Simulation summary

| Crystal | Space group | Case | Theory | Remark | Result |
|---|---|---|---|---|---|
| cubic yttria | - | Zr_Y-Zr_Y, charge -1, spin 1/2, on the Y site with 6 O at a mean 2.28 Å and the Y site with 6 O at a mean 2.28 Å, about C1 symmetry, nucleus: O with 4 Y at 2.23 to 2.31 Å, 4.07 Å from the atom with the most spin | DD-PBE0 on HSE06 geometries | - | ¹⁷O A_iso -8.51 MHz; ¹⁷O anisotropic HFCC A_aniso (A∥ = A_iso + 2A_aniso) -2.08 MHz; e²qQ/h for ¹⁷O -0.83 MHz; N↑ − N↓ in the atom's Voronoi cell 0.038 electrons |
| wurtzite ZnO | P63mc | Pb on Zn's site, charge +1, spin 1/2, about C3v symmetry, nucleus: O with 4 Zn at 1.98 to 2.02 Å, 3.16 Å from the atom with the most spin | DD-PBE0 on HSE06 geometries | - | ¹⁷O A_iso -3.21 MHz; ¹⁷O anisotropic HFCC A_aniso (A∥ = A_iso + 2A_aniso) -1.80 MHz; e²qQ/h for ¹⁷O 0.39 MHz; N↑ − N↓ in the atom's Voronoi cell 0.010 electrons |
| hafnium silicate | I41/amd, no. 141 | F_O-N_O, charge -1, spin 1/2, about Cs symmetry, nucleus: O with 1 Si at 1.64 Å and 2 Hf at 2.07 to 2.34 Å, 2.88 Å from the atom with the most spin, mean of 2 alike | hybrid DFT (HSE06) | this charge is never the stable one | ¹⁷O A_iso -46.0 MHz; ¹⁷O anisotropic HFCC A_aniso (A∥ = A_iso + 2A_aniso) -9.19 MHz; e²qQ/h for ¹⁷O -2.93 MHz; EFG asymmetry parameter η 0.88; N↑ − N↓ in the atom's Voronoi cell 0.067 electrons; local s-channel spin population (PAW-sphere projection) 0.005 electrons |
| ordered Hf0.5Zr0.5O2 | Pc, no. 7 | C_O-Si_Hf, polar orthorhombic phase, Hf and Zr in alternate (001) planes, charge -1, spin 1/2, on the O site with 2 Hf and 2 Zr at a mean 2.19 Å, about C1 symmetry, nucleus: O with 1 Si at 1.68 Å and 2 Zr at 2.07 to 2.27 Å, 2.64 Å from the atom with the most spin | DD-PBE0 on HSE06 geometries | this charge is never the stable one | ¹⁷O A_iso -13.1 MHz; ¹⁷O anisotropic HFCC A_aniso (A∥ = A_iso + 2A_aniso) -4.91 MHz; e²qQ/h for ¹⁷O 3.15 MHz; N↑ − N↓ in the atom's Voronoi cell 0.031 electrons |